DFT results

PBEsol run on Mg3SiO [Pm-3m] (remark: without LO-TO splitting) finished: highest optical phonon frequency at Γ = 443 cm-1
PBEsol run on Pd-Cd-Cu compound Pd2Cd5Cu [Cmmm], on the lattice of Pd2Cd5Au (remark: without LO-TO splitting) finished: highest optical phonon frequency at Γ = 176 cm-1
SevenNet-0 (machine-learned potential) run on TaVIr6Al4 [I4/mmm], -1.2% uniaxial strain along [001] (remark: without LO-TO splitting) finished: highest optical phonon frequency at Γ = 386 cm-1
MACE-MPA-0 (machine-learned potential) run on Fe-Pt compound FePt4 [I4/m] (remark: without LO-TO splitting) finished: highest optical phonon frequency at Γ = 171 cm-1
r2SCAN run on In2GaAl2As5 [I-4m2] (remark: without LO-TO splitting) finished: highest optical phonon frequency at Γ = 374 cm-1
B3LYP run on Ga3AlP2Sb2 [Cmm2] (remark: without LO-TO splitting) finished: highest optical phonon frequency at Γ = 370 cm-1
r2SCAN run on ordered Mg0.5Cd0.5GeAs2 [I-4] (remark: without LO-TO splitting) finished: highest optical phonon frequency at Γ = 293 cm-1
PBEsol run on Sr-Ca-Ni-Zn compound SrCaNi2Zn [Imm2] (remark: without LO-TO splitting) finished: highest optical phonon frequency at Γ = 214 cm-1
PET-OMat-S (machine-learned potential) run on Ga2Al2N3As [Cmm2] (remark: without LO-TO splitting) finished: highest optical phonon frequency at Γ = 565 cm-1
PBEsol run on Be2GeTiP4 [I-4] (remark: without LO-TO splitting) finished: highest optical phonon frequency at Γ = 553 cm-1
PBEsol run on Mg-Y-Al compound MgY2Al [Fm-3m] (remark: without LO-TO splitting) finished: highest optical phonon frequency at Γ = 240 cm-1
PET-OMAD-S (machine-learned potential) run on ordered In0.75Al0.25As0.5Sb0.5 [Pmm2], +1% uniaxial strain along [010] (remark: without LO-TO splitting) finished: highest optical phonon frequency at Γ = 315 cm-1
r2SCAN run on niobium osmium antimonide (NbOsSb) [F-43m] (remark: without LO-TO splitting) finished: highest optical phonon frequency at Γ = 198 cm-1
HSEsol run on LaZnGa [P63/mmc] (remark: without LO-TO splitting) finished: highest optical phonon frequency at Γ = 199 cm-1
HSE06 run on yttrium gallium aluminum nitride (Y3GaAl2N6) [P3m1] (remark: without LO-TO splitting) finished: highest optical phonon frequency at Γ = 815 cm-1
SevenNet-l3i5 (machine-learned potential) run on tin indium oxide (Sn3InO) [Pm-3m] (remark: without LO-TO splitting) finished: highest optical phonon frequency at Γ = 81 cm-1
PBEsol run on SrCo2B2N [I4/mmm], at 5 GPa (remark: without LO-TO splitting) finished: highest optical phonon frequency at Γ = 1174 cm-1
PBEsol run on magnesium cadmium zinc oxide (MgCd2Zn3O6) [R3] (remark: without LO-TO splitting) finished: highest optical phonon frequency at Γ = 561 cm-1
r²SCAN+D3(BJ)-ATM run on cesium calcium cadmium selenide (Cs2CaCd2Se4) [C2/m] (remark: without LO-TO splitting) finished: highest optical phonon frequency at Γ = 218 cm-1
rVV10 run on SrCdAsI [R-3m], +2% biaxial strain in the (0001) plane, other dimensions held (remark: without LO-TO splitting) finished: highest optical phonon frequency at Γ = 161 cm-1
PET-OMat-S (machine-learned potential) run on WTiRuNi [Pmmm] (remark: without LO-TO splitting) finished: highest optical phonon frequency at Γ = 289 cm-1
r2SCAN run on La-Co-Pd compound LaCo3Pd2 [Cmmm], -3% uniaxial strain along [010], other dimensions held (remark: without LO-TO splitting) finished: highest optical phonon frequency at Γ = 301 cm-1
vdW-DF-C09 run on Nb-Ru-Ir-Co compound NbRuIrCo [Pmmm], +1.6% biaxial strain in the (001) plane (remark: without LO-TO splitting) finished: highest optical phonon frequency at Γ = 210 cm-1
r2SCAN run on Hf-Co compound Hf5Co3 [P4/mmm] (remark: without LO-TO splitting) finished: highest optical phonon frequency at Γ = 191 cm-1
HSE06 run on Cd3ZnS2Te2 [P3m1], at 4.5 GPa (remark: without LO-TO splitting) finished: highest optical phonon frequency at Γ = 333 cm-1
r2SCAN run on AlB3P2As2 [P3m1], +2% biaxial strain in the (0001) plane, other dimensions held (remark: without LO-TO splitting) finished: highest optical phonon frequency at Γ = 737 cm-1
PBEsol run on ordered In0.5Ga0.25Al0.25P [Cm], -1.2% biaxial strain in the (100) plane (remark: without LO-TO splitting) finished: highest optical phonon frequency at Γ = 425 cm-1
GAM run on δ-Al3Ni2 [P-3m1] (remark: without LO-TO splitting) finished: highest optical phonon frequency at Γ = 399 cm-1
r2SCAN run on Ti4ZnCoN2 [Amm2], -2.4% biaxial strain in the (010) plane (remark: without LO-TO splitting) finished: highest optical phonon frequency at Γ = 672 cm-1
r2SCAN run on lead germanide (PbGe2) [Imm2] (remark: without LO-TO splitting) finished: highest optical phonon frequency at Γ = 249 cm-1
HSE06 run on lanthanum gallium silicide (LaGaSi2) [P-3m1] (remark: without LO-TO splitting) finished: highest optical phonon frequency at Γ = 331 cm-1
r2SCAN run on BeHgGeS4 [I-4], on the lattice of BeHgGeSe4 (remark: without LO-TO splitting) finished: highest optical phonon frequency at Γ = 445 cm-1